Simulation summary

r2SCAN+D3(BJ) gives trigonal BaMgO<sub>2</sub> (space group P3<sub>1</sub>21) a frequency of the lowest Γ-point optical mode (negative values denote imaginary frequencies) of 86.76 cm^-1, an orientationally averaged electronic relative permittivity ε<sub>r</sub>,∞ of 3.409, a mean long-wavelength refractive index of 1.846 and an extraordinary minus ordinary refractive index of 0.021.
r2SCAN meta-GGA gives tetragonal LaOBr (space group P4/nmm) (external pressure of 1.5 GPa) a frequency of the lowest Γ-point optical mode (negative values denote imaginary frequencies) of 96.75 cm^-1.
GGA-PBEsol predicts that AlB4N5 (space group Imm2) (at 3 GPa) has a frequency of the lowest Γ-point optical mode (negative values denote imaginary frequencies) of 292.2 cm^-1, a mean phonon thermal conductivity κ<sub>ph</sub> at a temperature of 300 K of 211.6 W m⁻¹ K⁻¹ and an orientation-averaged phonon thermal conductivity at room temperature for isotopically pure material of 240.5 W m⁻¹ K⁻¹.
GGA-PBEsol gives rhombohedral Cd<sub>5</sub>Sn<sub>3</sub>Se<sub>8</sub> (space group R-3m) (+3% isotropic strain within the (0001) plane) a frequency of the lowest Γ-point optical mode (negative values denote imaginary frequencies) of 37.83 cm^-1.
r2SCAN meta-GGA gives triclinic CuBiW<sub>2</sub>O<sub>8</sub> (space group P1) (-1% isotropic strain within the (001) plane) a frequency of the lowest Γ-point optical mode (negative values denote imaginary frequencies) of 35.78 cm^-1, an orientationally averaged electronic relative permittivity ε<sub>r</sub>,∞ of 6.064 and a mean long-wavelength refractive index of 2.463.
PET-OMat-S (machine-learned potential) gives Sn6STe5 (space group P-3m1) (at 3 GPa) a frequency of the lowest Γ-point optical mode (negative values denote imaginary frequencies) of 32.57 cm^-1.
GGA-PBEsol gives orthorhombic InGa<sub>3</sub>Al<sub>2</sub>Sb<sub>6</sub> (space group Pmm2) a frequency of the lowest Γ-point optical mode (negative values denote imaginary frequencies) of 35.68 cm^-1, a mean phonon thermal conductivity κ<sub>ph</sub> at a temperature of 300 K of 14.21 W m⁻¹ K⁻¹ and an orientation-averaged phonon thermal conductivity at room temperature for isotopically pure material of 14.34 W m⁻¹ K⁻¹.
r2SCAN meta-GGA predicts that half-Heusler HfPtPb has a frequency of the lowest Γ-point optical mode (negative values denote imaginary frequencies) of 130.0 cm^-1, a mean phonon thermal conductivity κ<sub>ph</sub> at a temperature of 300 K of 9.313 W m⁻¹ K⁻¹ and an orientation-averaged phonon thermal conductivity at room temperature for isotopically pure material of 9.363 W m⁻¹ K⁻¹.
SevenNet-0 (machine-learned potential) gives TiCu2Zn (space group F-43m) a frequency of the lowest Γ-point optical mode (negative values denote imaginary frequencies) of 127.0 cm^-1.
r2SCAN meta-GGA predicts that tetragonal LiNbO<sub>3</sub> (space group P4mm) has a frequency of the lowest Γ-point optical mode (negative values denote imaginary frequencies) of 181.9 cm^-1, an orientationally averaged electronic relative permittivity ε<sub>r</sub>,∞ of 4.260, a mean long-wavelength refractive index of 2.064 and an extraordinary minus ordinary refractive index of -0.158. Experiment gives LiNbO3 (R3c) an electronic permittivity of 4.5 (single crystal, at 1060 nm, square of refractive index at 1.06 um) and a size of the birefringence of 0.09 (single crystal, at 589 nm). Experiment gives LiNbO3 (trigonal, R3c) a refractive index of 2.286 (at 633 nm).
PET-OMat-S (machine-learned potential) gives trigonal Ga<sub>3</sub>Al<sub>2</sub>BP<sub>6</sub> (space group P3m1) (fixed Ga<sub>3</sub>Al<sub>2</sub>BAs<sub>6</sub> cell) a frequency of the lowest Γ-point optical mode (negative values denote imaginary frequencies) of 55.85 cm^-1.
rVV10 gives rhombohedral AlGaSnI<sub>6</sub> (space group R3) (uniaxial strain ∥ [1-100]: -0.5%) a frequency of the lowest Γ-point optical mode (negative values denote imaginary frequencies) of 25.81 cm^-1.